[r²SCAN] O-deficient site (V_O) with 2 F added, close to the a-HfO₂/a-SiO₂ interface, 2.7 Å from interface 1 on the amorphous HfO₂ side (remark: one site in one model; includes a wider rearrangement of the stack; a lower structure may be missing; not checked against measurements): binding energy of 2 F atoms relative to separate interstitials 4.7 Å into amorphous HfO₂ (positive if bound), Fermi level at the amorphous HfO₂ valence-band edge = 2.52 eV, binding energy relative to 2 separated F interstitials 4.7 Å deep in amorphous HfO₂ (positive for binding), with the Fermi level at the a-HfO₂ midgap = 1.96 eV
[PBEsol ΔSCF on r2SCAN+rVV10 geometries] Ru(0001) surface with a monolayer of hydrogen adsorbed at fcc hollow sites, C atom (in a molecule with no bond to the surface; bonded to 3 H and Si; one of 3 alike) of intact adsorbed SiMe3(NEt2), adsorbed at an areal density of 0.99/nm² (remark: its lab check passed, but had no case like this; at best metastable, as a reacted form is lower; the hole is probably overscreened in this small cell; a charge-transfer final state, so the main line may lie higher): BE(C 1s) relative to the Fermi edge with single-line experimental calibration = 284.46 eV
[PBEsol ΔSCF on r2SCAN+rVV10 geometries] hydroxylated monoclinic HfO2(-111), with 2.3 terminal OH and 2.3 bridging OH per nm², surface Hf atom (bonded to 6 O; 2.1 Å below the adsorbate-free surface's top heavy atom) beside reacted Ta(NtBu)(NEt2)3 (turned into C16H40N4Ta (with H from the slab, on O)), coverage 0.57 per nm² (remark: its lab check passed, but had no case like this; its calibration, in a metal, may not carry over; other products may be lower; less sure, as electrons probably drifted into a level that the hole pulls down; less sure for a transition metal in a compound): Hf 4f7/2 core ionization energy (relative to the vacuum level of the surface with no adsorbate, calibrated using one experimental peak) = 21.06 eV
[LAK ΔSCF on r2SCAN geometries] amorphous InGaZnO4 of low density (5.24 g/cm³), In atom (with a share of the trapped electrons; neighbours O at 2.10, 2.19, 2.34 and 2.63 Å; nearest metal Zn at 2.86 Å; 2.0 Å from the defect) at an O vacancy with one H 3.1 Å away (charge -1; as H on metal; the missing O was bonded to 1 In, 2 Ga and 1 Zn; the metals nearest to the vacant site are Zn at 1.6 Å, In at 2.0 Å, Ga at 2.3 Å, In at 3.2 Å and Ga at 3.4 Å) (remark: not checked against measurements; a learned potential made the glass; it may ionize in a larger cell; metals trap two of the electrons, and in HSE06 such forms are almost never as stable as charge +1; without the cell's charged background, about 0.2 eV higher per unit of positive charge): In 3d chemical shift in binding energy, referenced to the average of all In sites in the defect-free film = -0.89 eV